Q: What does r²SCAN+rVV10 give for hexagonal AgAl(0001) (P63/m, no. 176) (slab thickness = 9.4 Å)?
A: The near-Fermi-level density of states (DOS, window half-width ≈ 0.2 eV) is 0.290 states/eV per atom.